Simulation summary

We ran ωB97M-V without VV10//ωB97X-D3(BJ) on gaseous MoO(OMe)2 (name: dimethoxooxomolybdenum) (remark: a ground state's spin is unsure) and found that its dipole moment is 3.97 D.
We ran r²SCAN on wurtzite-type Al0.67Sc0.33N with gallium substituted on 33.3% of the cation sites (zero pressure, one Sc16Al16Ga16N48 SQS) (remark: the same calculation in r2SCAN+rVV10 missed its lab check) and found that its electromechanical coupling kt² is 13.1 %.
When the etch step (*N)2(*NH)Si(OCH3) + HF(g) + H2O(g) → (*N)2SiF(OCH3)···*NH2 + H2O(g) (HF adding across the Si-N back bond (to *NH), with H2O as the proton's relay) on β-Si3N4(0001) with 6.0 NH2 and 6.0 NH per nm² (1.50 nm² cell) is calculated with HSE06-D3(BJ)//r2SCAN+rVV10 (remark: r2SCAN+rVV10 missed its lab check on barriers), the activation barrier (from the adsorbed state) is 1.24 eV, the transition-state energy (relative to the separated reactants) is 0.01 eV, the reverse barrier (from an intermediate) is 0.41 eV and the overall barrier (largest rise from any state to a later one, desorption included) is 1.59 eV.
We ran ωB97M-V/C-PCM//B3LYP-D4 on the aqueous cleavage of the Si-N bond of Si(NH2)3-N(SiH3)2 (a cluster model of silicon nitride) by H2O2 (keeping its O-O bond) (3 further explicit waters, etchant at 1 mol/L) (remark: this method missed its lab check) and found that its Gibbs energy of the reactant complex relative to the separated reactants (25 °C) is 17.9 kJ/mol and its Gibbs energy of the product complex relative to the separated reactants (25 °C) is -10.6 kJ/mol.
We ran ωB97X-D3(BJ) on the transition state of the gas-phase ligand exchange MoOF4 + AlH3 → MoH(O)F3 + AlH2F (singlet path, step 2 of 2) and found that its magnitude of the imaginary frequency is 187 cm-1, its Mo-Al distance (additional bond between the two reactants) is 3.06 Å, its Mo-Al Mayer bond order (additional bond between the two reactants) is 0.12 and its total Hirshfeld charge on the first reactant's atoms is -0.10 e.
When the reaction [C4H10O3P]* + Ru(tmm)(CO)3 → [C4H10O3P]Ru(tmm)(CO)2* + CO (Ru(tmm)(CO)3 = tricarbonyl(trimethylenemethane)ruthenium) at a full inhibitor layer of butylphosphonic acid (bound by BuPO3H2 + H* → PC4H10O3* + H2; 5.1 per nm²) on dimerized Si(100)-(2×1) surface saturated with one H atom per dimer atom (in-plane cell area 1.18 nm², pressure of the gas 10 Pa) is calculated with transition-state theory on rev-vdW-DF2//r2SCAN+rVV10 (remark: not checked against measurements; from a constrained structure, not a true saddle; with estimated vibrations), the log10 of the rate constant of the reaction from the adsorbed state in s⁻¹ (250 °C) is -44.9.
When one H2O molecule in amorphous C96H54 (a-C:H, [H] = 36 at.%) (within the 28-membered carbon ring at a single cell's bottleneck, centred 1.41 Å from the nearest atom of the undeformed glass, tightest contact 1.91 Å between H and C) is calculated with transition-state theory on r2SCAN+rVV10 (remark: not checked against measurements; the glass is a bond-switching model; may hold only below about 10^3 Pa; for the intact gas, which may also react with the glass; uncertain by an order of magnitude or more; a real film may be far more permeable), the log10 of the permeability in mol/(m s Pa) (that cell's, dilute gas, 25 °C) is -32.3.
When the gas-phase reaction [ZnH(SMe)]2 → 2 ZnH(SMe) is calculated with CCSD(T)//PBE0-D3(BJ) (remark: not checked against measurements), the dissociation enthalpy at 298 K is 121.2 kJ/mol.